First-principles data

Ti<sub>2</sub>CAs [P6<sub>3</sub>/mmc] was studied in HISS, where its average DOS within approximately ±0.2 eV of the Fermi level equals 0.495 states/eV per atom. Within r2SCAN, In2Ga2N3As [P3m1] is found to have an average DOS within approximately ±0.2 eV of the Fermi level of 0.070 states/eV per atom. VTaCSe<sub>2</sub> [P3m1] ((11-20) in-plane biaxial strain of +1.5%, no out-of-plane cell relaxation) was studied in r²SCAN+D3(BJ), where its average DOS within approximately ±0.2 eV of the Fermi level equals 0.230 states/eV per atom, its strain energy per atom equals 4.049 meV atom⁻¹ and its average in-plane stress (tensile positive) equals 2.576 GPa. Within WC, Ti<sub>2</sub>Si [P-62m] is found to have an average DOS within approximately ±0.2 eV of the Fermi level of 0.582 states/eV per atom. TiPtSe3Te [P3m1] (on the lattice of HfPtSe3Te) was studied in HSE06+D3(BJ), where its average DOS within approximately ±0.2 eV of the Fermi level equals 0.237 states/eV per atom. Within HSE06, ScTiPtGa [P4mm] is found to have an average DOS within approximately ±0.2 eV of the Fermi level of 0.455 states/eV per atom, an average electron speed at the Fermi level of 3.082 10⁵ m/s, a G<sub>H</sub> of 58.43 GPa, a Hill Young's modulus E<sub>H</sub> of 152.1 GPa, an elastic constant C<sub>11</sub> of 170.7 GPa and an elastic constant C<sub>12</sub> of 89.13 GPa. Hf<sub>2</sub>Nb<sub>2</sub>CN<sub>3</sub> [P-3m1] was studied in WC, where its average DOS within approximately ±0.2 eV of the Fermi level equals 0.329 states/eV per atom. Within MS-PBEl, LiYSn<sub>2</sub> [I4/mmm] is found to have an average DOS within approximately ±0.2 eV of the Fermi level of 0.343 states/eV per atom and an average electron speed at the Fermi level of 6.354 10⁵ m/s. V2Ta3 [R-3m] was studied in LDA, where its average DOS within approximately ±0.2 eV of the Fermi level equals 1.524 states/eV per atom. IrIn<sub>6</sub> [P4/mmm] ((110) plane strained biaxially by -1.5%) was studied in PBEsol, where its average DOS within approximately ±0.2 eV of the Fermi level equals 0.443 states/eV per atom, its strain energy per atom equals 1.333 meV atom⁻¹ and its average in-plane stress (tensile positive) equals -0.921 GPa. Within r2SCAN, Al<sub>2</sub>Y [I4/mmm] is found to have an average DOS within approximately ±0.2 eV of the Fermi level of 0.695 states/eV per atom. Within LDA, ScPdNiGa [F-43m] (lattice fixed to that of TiPdNiGa) is found to have an average DOS within approximately ±0.2 eV of the Fermi level of 0.504 states/eV per atom, an average electron speed at the Fermi level of 5.486 10⁵ m/s and a largest on-site spin moment of 0.000 μ_B. Within r²SCAN+SOC, SrHgCu<sub>2</sub>As<sub>2</sub> [P-3m1] is found to have an average DOS within approximately ±0.2 eV of the Fermi level of 0.246 states/eV per atom. NbNi [P2<sub>1</sub>/m] was studied in HSE06, where its average DOS within approximately ±0.2 eV of the Fermi level equals 0.743 states/eV per atom and its average electron speed at the Fermi level equals 4.127 10⁵ m/s. BaN<sub>2</sub> [I4/mmm] was studied in MS-B86bl, where its average DOS within approximately ±0.2 eV of the Fermi level equals 0.584 states/eV per atom and its average electron speed at the Fermi level equals 5.204 10⁵ m/s. Within optB86b-vdW, TiNbSi<sub>2</sub> [C2/m] is found to have an average DOS within approximately ±0.2 eV of the Fermi level of 0.555 states/eV per atom and an average electron speed at the Fermi level of 4.715 10⁵ m/s.